Calculations on the reaction Al-O + H2O → Al-OH + H-O of one molecule with one Al-O bond in HfAl2O5 with an amorphous structure (at one 1.77 Å bond picked as typical, with the attacked Al bonded to 4 O, and the leaving O to 2 Al and 1 Hf at angles of 113° and 142° to the bond) with r2SCAN on r2SCAN+rVV10 geometries (remark: not checked against measurements; a learned potential made the glass; other bonds change too; the search is unsure in glasses with a metal) yield an energy of the molecule beside the bond before it reacts (relative to the free gas and the empty glass) of 0.61 eV.